Calculated properties

Within DFT (PBEsol), Rh3Ga4Ge3 (R-3m) is found to have a density ρ of 8.30 g/cm³ and an electronic density of states at the Fermi level N(EF) of 0.29 per eV per atom. orthorhombic Zn2Ba (Imma, no. 74) was studied in DFT (r2SCAN), where its density ρ equals 5.77 g/cm³, its energy relative to the most stable decomposition products equals 27 meV/atom, its cohesive energy of the solid equals 1.86 eV atom⁻¹ and its electronic density of states at the Fermi level N(EF) equals 0.53 per eV per atom. Within r²SCAN+rVV10, monoclinic PbGeS2 (P21, no. 4) is found to have a density ρ of 5.93 g/cm³ and a cohesive energy of the solid of 3.80 eV atom⁻¹. Within PBE-D3, Be ZIF with H at position 2 and H at 4 and 5 is found to have a density ρ of 0.764 g/cm³ and a largest cavity diameter (LCD) of 11.1 angstrom.